{"formula": "single K atom on free-standing graphene with a C monovacancy", "xc": "r2SCAN+rVV10", "remark": "this method missed its lab check", "E_sheet + E_free atom − E_sheet+atom at the most stable site [eV]": 2.53, "energy at the top of the pass-through barrier, relative to the atom far from the sheet [eV]": 6.23, "ΔE at the most stable site vs. bulk K [eV]": -1.61, "transition-state energy of through-layer migration, bulk potassium as reference [eV]": 7.15, "energy of the lowest-energy site referenced to the adatom on the pristine sheet [eV]": -1.08, "energy of the penetration transition state referenced to the adatom on the pristine sheet [eV]": 7.69}
{"formula": "amorphous GaZnO_x (Ga/Zn = 1/5)", "case": "Zn atom (bonded to 4 O; 2.67 Å from the defect) at interstitial H (charge +1; as a hydroxyl; nearest metals Zn at 2.3 Å, Zn at 2.4 Å, Zn at 2.5 Å, Zn at 2.7 Å and Zn at 2.7 Å)", "xc": "DFT (r2SCAN)", "remark": "not checked against measurements; a learned potential made the glass; includes a lasting rearrangement of the glass; without the cell's charged background, about 0.2 eV higher per unit of positive charge; with the core hole its sign may differ", "Zn 1s binding energy shift in the initial-state approximation, relative to the Zn mean in the pristine film [eV]": -0.32, "initial-state ΔBE(Zn 1s) vs. the same atom without the defect [eV]": 0.02}
{"formula": "wet-etch reaction in which aqueous HF2⁻ breaks the Si-Si bond of silicon modeled as a Si(OH)3-SiH3 cluster", "case": "3 added explicit waters, c(etchant) = 1 mol/L, along the associative path", "xc": "PBE0-D3(BJ)/SMD//B3LYP-D4", "remark": "this method missed its lab check; the change with temperature is unreliable", "log10 of the Eyring rate constant per bond (s⁻¹) at 80 °C and 1 M etchant": 3.6}
{"formula": "an isolated pair of neutral Mg and Re atoms", "case": "lowest electronic state found, the interaction energy over the bare nuclei's repulsion", "xc": "scalar-relativistic r2SCAN", "remark": "not checked against measurements; lacks spin-orbit coupling, which matters here", "screening function at r = 0.9 Å": 0.0116, "screening function at r = 1 Å": 0.00839, "screening function at r = 1.1 Å": 0.00603, "screening function at r = 1.2 Å": 0.00429, "screening function at r = 1.3 Å": 0.00309, "screening function at r = 1.4 Å": 0.00227}
{"formula": "(2×1)-reconstructed Si(100) with one H on every dimer atom after H→Cl exchange of 3.4 per nm²", "case": "1.18 nm² supercell", "xc": "r2SCAN+rVV10", "nbb,broken per simulation cell": 0.0}
{"formula": "[Ni(C3H4N2)(H2O)5]²⁺(aq)", "case": "octahedral, triplet, ligand bound by 1 ring N, protonated at ring N; ligand, in any protonation state: pyrazole", "xc": "ωB97M-V/SMD//B3LYP-D4 with no outer waters", "highest occupied MO energy [eV]": -9.819, "E(LUMO) (may correspond to a diffuse state) [eV]": 0.371, "implicit-solvent free energy of solvation [kJ/mol]": -855.2, "μ about the COM [D]": 11.96}
{"formula": "HI adsorbed on Si-terminated Mo3Si(110)", "xc": "r2SCAN+rVV10//rev-vdW-DF2", "remark": "the same calculation in rev-vdW-DF2 missed its lab check; some starts fell apart, so it may be short-lived", "energy of adsorption (negative = exothermic) [eV]": -0.56}
{"formula": "polar o-phase (Pca21) ZrO2 (011) film with 8 layers of metal ions and vacuum on both sides", "case": "1×2 slab, polar c axis, OH⁻ and H⁺ adsorbed on the positive and negative faces respectively, 1 of each per 76 Å² cell", "xc": "one-shot HSE06 on r2SCAN+rVV10 orbitals and geometries", "remark": "this method missed its lab check; sensitive to the arrangement of H; the k-mesh can miss a band edge", "ionization energy from the bulk VBM at the positive polar surface [eV]": 7.38, "ionization energy from the bulk VBM at the negative polar surface [eV]": 7.48}
{"formula": "Ir(111) with 25% of its top-layer atoms replaced by Pd", "xc": "r2SCAN+rVV10", "remark": "the added element's arrangement is assumed", "electron work function [eV]": 5.5}
{"formula": "D8m V5Si3", "case": "r2SCAN-optimized geometry", "xc": "HSE06 + Boltzmann transport with a constant relaxation time", "remark": "the same calculation in r2SCAN missed its lab check on Hall coefficients for a constant mean free path; the mean Hall coefficient's sign depends on the scattering that is assumed", "ordinary Hall effect (OHE) coefficient in a weak a-axis magnetic field at 295 K (negative for electrons) [×10⁻¹⁰ m³/C]": -0.614, "initial slope dρ_H/dB of the ordinary Hall resistivity at 295 K for B ∥ c (negative if electron-like) [×10⁻¹⁰ m³/C]": 2.92, "ordinary RH at 295 K (low-field limit, directional average, negative if electron-like) [×10⁻¹⁰ m³/C]": 0.563}
{"formula": "Ni substituting for Sc at the Σ5 (210)[001] symmetric tilt grain boundary in L1_2-Al3Sc", "case": "on the most open Sc site of the GB, 1 solute/1.12 nm²", "xc": "DFT (r2SCAN)", "remark": "not checked against measurements; the solute relaxes over 1 Å off that site", "energy of the segregated solute minus that of the solute on a substitutional site in bulk Al3Sc [eV]": -0.79}
{"formula": "amorphous HfO2 on amorphous In3GaZn2O8", "case": "Hf atom (bonded to 6 O at 2.00 to 2.23 Å; 0.1 Å into the amorphous HfO2 from the interface) in a stack", "xc": "HSE06 ΔSCF", "remark": "atoms' shifts narrowly missed their lab check; one small model of the interface; the frozen core made Hf's shifts 21% too large in test molecules", "Hf 4f binding energy shift relative to the average inside the amorphous HfO2 [eV]": -0.14}